Simulation summary

PBE+D3(BJ) predicts that Ga4TeSe2S [P3m1] has a lowest q = 0 optical phonon frequency ν_opt (minus sign if imaginary) of 20.80 cm-1.

DFT-PBE predicts that ZrSi5N8 [No. 82] has a lowest q = 0 optical phonon frequency ν_opt (minus sign if imaginary) of 75.99 cm-1 and a mean clamped-ion dielectric constant of 5.425.

PET-MAD-S 1.6 (machine-learned potential) predicts that ZnLa2P2Te [No. 187] has a lowest q = 0 optical phonon frequency ν_opt (minus sign if imaginary) of 32.49 cm-1.

PET-OMat-S (machine-learned potential) predicts that Ca2MnZnO6 [No. 123] has a lowest q = 0 optical phonon frequency ν_opt (minus sign if imaginary) of -70.54 cm-1.